Calculated properties

r2SCAN+U predicts that Sr2FeTaO6 (P21/c) (at 600 K) has an a-axis lattice thermal conductivity of a single 100 nm grain of 2.0 W m⁻¹ K⁻¹, a lattice thermal conductivity along the b axis within a single 100 nm grain of 2.0 W m⁻¹ K⁻¹ and an intragrain lattice thermal conductivity along c for a grain size of 100 nm of 1.9 W m⁻¹ K⁻¹.
DFT-r2SCAN predicts that Ca2Nb2O7 (C2/m) (at 600 K) has an a-axis lattice thermal conductivity of a single 100 nm grain of 2.8 W m⁻¹ K⁻¹, a lattice thermal conductivity along the b axis within a single 100 nm grain of 1.9 W m⁻¹ K⁻¹ and an intragrain lattice thermal conductivity along c for a grain size of 100 nm of 2.1 W m⁻¹ K⁻¹.
DFT-r2SCAN predicts that Ba2MoO5 (Pna21) (at 600 K) has an a-axis lattice thermal conductivity of a single 100 nm grain of 0.81 W m⁻¹ K⁻¹, a lattice thermal conductivity along the b axis within a single 100 nm grain of 0.84 W m⁻¹ K⁻¹ and an intragrain lattice thermal conductivity along c for a grain size of 100 nm of 1.2 W m⁻¹ K⁻¹.
r2SCAN+rVV10 gives Ba2 Cl1 Cs1 S4 Sn1 (No. 140) (at 300 K) an a-axis lattice thermal conductivity of a single 100 nm grain of 0.79 W m⁻¹ K⁻¹, a lattice thermal conductivity along the b axis within a single 100 nm grain of 0.79 W m⁻¹ K⁻¹ and an intragrain lattice thermal conductivity along c for a grain size of 100 nm of 1.1 W m⁻¹ K⁻¹.
r2SCAN+U gives Ba1 Mn2 O14 P4 (No. 2) (at 600 K) an a-axis lattice thermal conductivity of a single 100 nm grain of 1.9 W m⁻¹ K⁻¹, a lattice thermal conductivity along the b axis within a single 100 nm grain of 1.9 W m⁻¹ K⁻¹ and an intragrain lattice thermal conductivity along c for a grain size of 100 nm of 1.1 W m⁻¹ K⁻¹.
r2SCAN+rVV10 predicts that As1 Ga1 In1 P1 (No. 160) (at 300 K) has an a-axis lattice thermal conductivity of a single 100 nm grain of 9.2 W m⁻¹ K⁻¹, a lattice thermal conductivity along the b axis within a single 100 nm grain of 9.2 W m⁻¹ K⁻¹ and an intragrain lattice thermal conductivity along c for a grain size of 100 nm of 6.3 W m⁻¹ K⁻¹.
DFT-r2SCAN predicts that Na1 O2 Pr1 (No. 141) (at 600 K) has an a-axis lattice thermal conductivity of a single 100 nm grain of 2.2 W m⁻¹ K⁻¹, a lattice thermal conductivity along the b axis within a single 100 nm grain of 2.2 W m⁻¹ K⁻¹ and an intragrain lattice thermal conductivity along c for a grain size of 100 nm of 2.3 W m⁻¹ K⁻¹.
r2SCAN+U predicts that Ge1 Mn2 O6 Zn1 (No. 146) (at 600 K) has an a-axis lattice thermal conductivity of a single 100 nm grain of 3.0 W m⁻¹ K⁻¹, a lattice thermal conductivity along the b axis within a single 100 nm grain of 3.0 W m⁻¹ K⁻¹ and an intragrain lattice thermal conductivity along c for a grain size of 100 nm of 1.9 W m⁻¹ K⁻¹.
DFT-r2SCAN predicts that SmCuO2 (R-3m) (at 300 K) has an a-axis lattice thermal conductivity of a single 100 nm grain of 5.8 W m⁻¹ K⁻¹, a lattice thermal conductivity along the b axis within a single 100 nm grain of 5.8 W m⁻¹ K⁻¹ and an intragrain lattice thermal conductivity along c for a grain size of 100 nm of 6.0 W m⁻¹ K⁻¹.
r2SCAN+rVV10 gives Ba6 Pt1 S5 (No. 12) (at 600 K) an a-axis lattice thermal conductivity of a single 100 nm grain of 1.2 W m⁻¹ K⁻¹, a lattice thermal conductivity along the b axis within a single 100 nm grain of 1.1 W m⁻¹ K⁻¹ and an intragrain lattice thermal conductivity along c for a grain size of 100 nm of 1.2 W m⁻¹ K⁻¹.
DFT-r2SCAN predicts that Cl1 Eu1 F1 (No. 129) (at 300 K) has an a-axis lattice thermal conductivity of a single 100 nm grain of 2.7 W m⁻¹ K⁻¹, a lattice thermal conductivity along the b axis within a single 100 nm grain of 2.7 W m⁻¹ K⁻¹ and an intragrain lattice thermal conductivity along c for a grain size of 100 nm of 1.4 W m⁻¹ K⁻¹.
DFT-r2SCAN predicts that BaPr2Sc2O7 (P42/mnm) (at 600 K) has an a-axis lattice thermal conductivity of a single 100 nm grain of 2.0 W m⁻¹ K⁻¹, a lattice thermal conductivity along the b axis within a single 100 nm grain of 2.0 W m⁻¹ K⁻¹ and an intragrain lattice thermal conductivity along c for a grain size of 100 nm of 1.8 W m⁻¹ K⁻¹.